Simulation summary

Within r²SCAN, Pt3Ni2Au in P4/mmm (at 10 GPa) is found to have a magnetic moment of 0.47 μB/atom.
Co$_3$PtN in Pm$\bar{3}$m (+1% (001) biaxial strain) was studied in r²SCAN, where its magnetic moment equals 1.12 μB/atom.
Within GGA-PBEsol, FePtNi in I4mm (+1.6% (110) biaxial strain) is found to have a magnetic moment of 1.25 μB/atom.
Fe$_3$GaAl$_2$ in P4/mmm was studied in HSE03 (remark: doubtful: it relaxed to a cell whose proportions differ from the given one's by over 8%), where its magnetic moment equals 1.34 μB/atom.
MnIrGa in I4mm (keeping the MnCoGa lattice) was studied in HSE12s, where its magnetic moment equals 1.67 μB/atom.
Y2CrN in R-3m (+3% biaxial strain in the (0001) plane, other dimensions held) was studied in HSE12s, where its magnetic moment equals 0.83 μB/atom.
VSn$_3$ in I4/mmm was studied in r²SCAN, where its magnetic moment equals 0.79 μB/atom.
Within optB86b-vdW, NiPSe3 in C2/m (+2.4% biaxial strain in the (001) plane) (remark: not the ground state) is found to have a magnetic moment of 0.32 μB/atom.